{"formula": "GaN", "sg": "P6_3mc, No. 186", "case": "B4 structure, tensile axis ∥ [2-1-13], uniaxial stress state", "xc": "HSE06 on r2SCAN geometries", "remark": "on a coarse k-mesh that may miss the band edges", "band gap (at r2SCAN's highest stress) [eV]": 1.52}
{"formula": "InP", "sg": "F-43m", "case": "in shear on (001) along [110], other stresses relaxed", "xc": "HSE06 on r2SCAN geometries", "remark": "on a coarse k-mesh that may miss the band edges", "band gap (at r2SCAN's highest stress) [eV]": 0.00}
{"formula": "Si", "sg": "Fd-3m", "case": "ordered alloy with B on 1 of 32 Si sites, neutral Si31B cell of symmetry I-43m, in tension along [111], other stresses relaxed", "xc": "HSE06 on r2SCAN geometries", "remark": "on a coarse k-mesh that may miss the band edges", "band gap (from the highest filled to the lowest empty level, so zero if the guest adds carriers, at r2SCAN's highest stress) [eV]": 0.00}
{"formula": "HfO2", "sg": "P2_1/c, No. 14", "case": "cleavage on the (001) plane, baddeleyite cell, a < b < c, β = 100°, O/O-terminated cleavage through a 0.21 Å interlayer gap", "xc": "r²SCAN", "remark": "on a k-mesh that may miss the band edges", "computed band gap (at a rigid opening of 0.15 Å) [eV]": 4.56, "computed band gap (at a rigid opening of 0.3 Å) [eV]": 4.37, "computed band gap (at a rigid opening of 0.45 Å) [eV]": 4.10, "computed band gap (at a rigid opening of 0.49 Å) [eV]": 4.04, "computed band gap (at a rigid opening of 0.6 Å) [eV]": 3.90, "computed band gap (at a rigid opening of 0.8 Å) [eV]": 3.74}
{"formula": "Σ19 (532)[-111] symmetric tilt grain boundary in diamond-cubic Ge", "xc": "HSE06", "remark": "from thin grains and few k-points, so it can be tenths of an eV off; a lower structure may exist; may depend on the cell's size", "computed band gap [eV]": 0.72, "highest occupied level relative to the bulk valence band maximum [eV]": -0.19, "lowest empty level relative to the bulk conduction band minimum [eV]": -0.18}